{"compound": "Cd5Be3S7Te", "space_group": "Cm, no. 8", "method": "r2SCAN meta-GGA", "hole effective mass m_h* harmonically averaged over directions [m0]": 0.571, "median of the optical transition energies [eV]": 6.276}
{"compound": "Cd2Hg2ZnSe5", "space_group": "I-4m2, no. 119", "method": "N12", "ΔH_f [eV/atom]": -0.40}
{"compound": "Li3NpS4", "space_group": "Fmmm", "method": "HISS", "remark": "doubtful", "calculated band gap [eV]": 0.89}
{"compound": "IrCoPbO6", "space_group": "P-31c, no. 163", "method": "vdW-DF-cx", "DOS near E_F (about ±0.4 eV) [states/eV per atom]": 0.708}
{"compound": "ScPtCo2", "space_group": "P4/mmm, no. 123", "system": "spins up-up-down-down", "method": "HSE06 hybrid DFT", "total magnetic moment per atom [Bohr magnetons per atom]": 0.00}
{"compound": "RbCoO6Br", "space_group": "P312, no. 149", "method": "r2SCAN meta-GGA", "maximum local spin moment [μ_B]": 0.626}
{"compound": "Mg2Y3Al", "space_group": "P-3m1", "system": "on the lattice of Mg2Y3In", "method": "PET-OMat-S (machine-learned potential)", "elastic constant C44 [GPa]": 24.01, "Poisson's ratio (Voigt–Reuss–Hill average)": 0.226, "longitudinal sound velocity v_l (polycrystalline) [km s⁻¹]": 4.729, "shear sound speed (polycrystalline) [km s⁻¹]": 2.813, "θ_D from elastic constants [K]": 309.1}
{"compound": "CaPtO3", "space_group": "P63mc", "method": "GGA-PBEsol", "hole effective mass m_h* harmonically averaged over directions [m0]": 1.823}